Computed values

H-covered (000-1) surface of GaN, reaction SiH2(g) + H* → SiH3* (insertion in a surface bond) at a surface N atom, H coverage of 3/4 monolayer, surface supercell of 1.05 nm² by r2SCAN+rVV10 (remark: not checked against measurements; a structure isn't fully relaxed) => E_TS relative to separated reactants 0.10 eV
gallium zinc oxide (amorphous, 2 Ga per 1 Zn), O atom (bonded to 3 Ga at 1.79 to 2.08 Å), sample 4, generated by quenching, no defect introduced by LAK on r2SCAN geometries (remark: such values missed their lab check; a learned potential made the glass) => nuclear quadrupole coupling constant C_Q of ¹⁷O 4.31 MHz